Calculated properties

compound; symmetry; system; functional; remark; result
SnGeTeS; #160; -; HSE06; -; "calculated smallest valence-to-conduction band separation at the same k-point 0.66 eV; calculated band gap with SOC 0.48 eV"
Zr2O2N; #164; -; r2SCAN; -; heat of formation -2.79 eV per atom
ScGaO3 (100) surface; #12; -; band alignment (HSE06, as a correction to r2SCAN); -; "HSE06 electron injection barrier from cubic SiC 2.27 eV; hole barrier height Φh from cubic-phase SiC (HSE06) 0.83 eV; minimum band offset relative to cubic SiC at the most stable surface (HSE06) 0.83 eV"
SnGeTe2; #160; -; r2SCAN+rVV10; -; incompressibility 36 GPa
Cu2Te3 (110) surface; #12; -; r2SCAN+rVV10; -; surface energy 0.41 J/m^2
Ra2Ba2O(O2)3 (001) surface; #123; -; HSE06, as a correction to r2SCAN; "from the mean of two faces 1.4 eV apart; the crystal distorts in a learned potential"; "ionisation energy (IE) of the most stable crystal face calculated with HSE06 3.33 eV; electron affinity χ calculated with HSE06 0.46 eV"
NaMgZnAlTe4; #7; -; r2SCAN; -; "D_calc 4.11 g cm⁻³; ΔE vs. competing phases 35 meV per atom; cohesive energy per atom 2.91 eV per atom"
Rb2Ba3Au18; R-3m; -; r2SCAN+rVV10; -; net magnetization 0.00 μB per atom
BaCe4N6; #10; -; a learned potential, on a structure that the potential relaxed and DFT didn't; -; "MLIP-relaxed volume (no DFT relaxation) 18.60 Å³ per atom; MLFF formation energy E_form of the MLFF-optimised structure without DFT re-optimisation -1.298 eV per atom; MLIP energy above competing phases (MLIP-relaxed structure, no DFT relaxation) 80 meV per atom"
Er4RuOs; #15; -; r2SCAN; 4f moments left out; net magnetization 0.00 μB per atom
Cs4RbCuO3; #12; -; r2SCAN; -; cell volume per atom 28.1 Å³ per atom
Pt3Cu2Ga2 (130) surface; #72; -; r2SCAN; -; surface energy 1.24 J/m^2
Li3InGa2O6 (131) surface; #12; -; r2SCAN+rVV10; -; ionisation energy 5.90 eV
Sc3Ta3Os8Sn2 (211) surface; #221; -; r2SCAN+rVV10; -; work function Φ 4.28 eV
Ba4Zn3Al4Si16; #218; -; r2SCAN; -; mean energy for a set of vacant lattice sites 2.00 eV
Sc2Hf3C2N3; #139; -; r2SCAN; -; incompressibility 239 GPa
Bi7SbO12; Pm; -; r2SCAN; -; cell volume per atom 17.0 Å³ per atom
NaLuW2O8; #82; -; DD-r2SCANH with spin-orbit coupling; -; smallest vertical gap relative to the band gap Eg, both from DD-r2SCANH 0.00 eV
BaMgSn; #129; -; PBEsol; -; "modulus of elasticity in shear 21 GPa; E-modulus 53 GPa"
ZnHfSiO4F2; #33; -; r2SCAN; -; net magnetization 0.00 μB per atom
Ag3Al5S9; #1; -; r2SCAN; -; heat of formation -0.95 eV per atom
La47MgNi15N; Cm; no spin; r2SCAN; -; heat of formation -0.18 eV per atom
NaMn11Ge11O33(CO3); #1; -; HSE06; the magnetic order is undecided; net magnetization 0.07 μB per atom
Ca5O4S; #166; N dopant on an O site; r2SCAN, against HSE06's band edges; -; "acceptor level above the VBM 0.69 eV; depth of the deepest N level 0.69 eV"